Simulation summary

Q: What does GGA-PBEsol give for Pd2Au8Ag (C2/m)?
A: The electronic density of states near the Fermi level (within about 0.4 eV) is 0.315 states/eV per atom.

Q: What does r²SCAN give for the point defect Cl_Se (site 2 of 3) in monoclinic BiY₆Se₅ (C2/m) (1/15 substitution)?
A: The electronic density of states near the Fermi level (within about 0.4 eV) is 0.445 states/eV per atom.

Q: What does r²SCAN give for the neutral point defect V_Zr (next to 6 Al, 7 Ni and 1 Pd) in trigonal Al₂Ni₃PdZr₂ (P3m1) (32 atoms per supercell)?
A: The electronic density of states near the Fermi level (within about 0.4 eV) is 0.588 states/eV per atom.

Q: What does DFT-LDA give for orthorhombic NiPt₆Co₂ (Fmmm)?
A: The electronic density of states near the Fermi level (within about 0.4 eV) is 1.268 states/eV per atom, the DOS spin polarization near EF is -35.54 % and the largest single-site spin moment (m_max) is 1.949 Bohr magnetons.

Task: estimate the GGA-PBEsol result for Re substituting for Pt in orthorhombic PtSi (Pnma) (1 in 16).
Answer: electronic density of states near the Fermi level (within about 0.4 eV) 0.246 states/eV per atom

Task: estimate the GGA-PBEsol result for monoclinic AlB₂SbAs₂ (Cm).
Answer: electronic density of states near the Fermi level (within about 0.4 eV) 0.195 states/eV per atom, modulus of rigidity (Hill average) 52.74 GPa, Hill-averaged Young's modulus 134.3 GPa, VRH Poisson's ratio 0.274, polycrystalline longitudinal sound velocity 5.756 km s⁻¹ and polycrystalline transverse sound velocity 3.213 km s⁻¹

Q: What does HSE give for a vanadium-on-titanium substitution in gamma AlTi (1/16 substitution)?
A: The electronic density of states near the Fermi level (within about 0.4 eV) is 0.567 states/eV per atom.

Q: What does vdW-DF2 give for BaZnGa (Pnma)?
A: The electronic density of states near the Fermi level (within about 0.4 eV) is 0.671 states/eV per atom.

Task: estimate the GGA-PBEsol result for rhombohedral Cu₇Au₆ (R-3m).
Answer: electronic density of states near the Fermi level (within about 0.4 eV) 0.314 states/eV per atom

Task: estimate the r²SCAN result for Sc substituting for Zr in Ba2ZrRhO6 (Fm-3m) (1 in 4).
Answer: electronic density of states near the Fermi level (within about 0.4 eV) 0.321 states/eV per atom, DOS spin polarization near EF -76.28 %, M_tot per cell 5 Bohr magnetons and largest single-site spin moment (m_max) 0.718 Bohr magnetons

Q: What does HSE give for rhombohedral ZnCu₆ (R-3)?
A: The electronic density of states near the Fermi level (within about 0.4 eV) is 0.234 states/eV per atom.

Task: estimate the DFT-LDA result for the neutral point defect V_Zr (next to 6 Al, 7 Au and 1 Ni) in trigonal Al₂Au₃NiZr₂ (P3m1) (32 atoms per supercell).
Answer: electronic density of states near the Fermi level (within about 0.4 eV) 0.491 states/eV per atom

Task: estimate the HSE result for tetragonal Ga₄AuSr₂Ge₃ (P-4m2).
Answer: electronic density of states near the Fermi level (within about 0.4 eV) 0.266 states/eV per atom

Task: estimate the GGA-PBEsol result for orthorhombic CoVSi (Pnma).
Answer: electronic density of states near the Fermi level (within about 0.4 eV) 0.750 states/eV per atom

Q: What does GGA-PBEsol give for the point defect Si_Ge (next to 1 Ge and 3 Sn) in monoclinic Sn₂Ge₃C (Cm) (1/18 substitution)?
A: The electronic density of states near the Fermi level (within about 0.4 eV) is 0.085 states/eV per atom.

Task: estimate the r2SCAN+SOC result for B20 PtAl (P213).
Answer: electronic density of states near the Fermi level (within about 0.4 eV) 0.214 states/eV per atom

Q: What does DFT-LDA give for the neutral point defect V_Zr (site 1 of 3) in triclinic Zr₅N₂ (P-1) (28 atoms per supercell)?
A: The electronic density of states near the Fermi level (within about 0.4 eV) is 0.806 states/eV per atom.

Task: estimate the DFT-LDA result for As substituting for Ru in Ru2Al3 (I4/mmm) (25% As).
Answer: electronic density of states near the Fermi level (within about 0.4 eV) 0.235 states/eV per atom

Task: estimate the WC result for the point defect P_Te (site 2 of 5) in tetragonal La₄SbTe₇ (P-4m2) (1/14 substitution).
Answer: electronic density of states near the Fermi level (within about 0.4 eV) 0.223 states/eV per atom

Q: What does MS1 give for tetragonal SnAuPt₆ (P4/mmm)?
A: The electronic density of states near the Fermi level (within about 0.4 eV) is 0.875 states/eV per atom.

Task: estimate the r2SCAN+SOC result for the point defect Pd_Pt in tetragonal AlGaPt₂Sr (I-4m2) (1/10 substitution).
Answer: electronic density of states near the Fermi level (within about 0.4 eV) 0.433 states/eV per atom

Task: estimate the GGA-PBEsol result for the point defect Ge_Co in CoPtO₂ delafossite (1/7 substitution).
Answer: electronic density of states near the Fermi level (within about 0.4 eV) 0.393 states/eV per atom

Q: What does GGA-PBEsol give for the point defect Nb_Cu in rhombohedral perovskite CuLaO₃ (1/8 substitution)?
A: The electronic density of states near the Fermi level (within about 0.4 eV) is 0.269 states/eV per atom.

Q: What does DFT-LDA give for the point defect Cd_Ge in cubic Co₇Hf₄Ge₆ (Im-3m) (1/12 substitution)?
A: The electronic density of states near the Fermi level (within about 0.4 eV) is 0.485 states/eV per atom.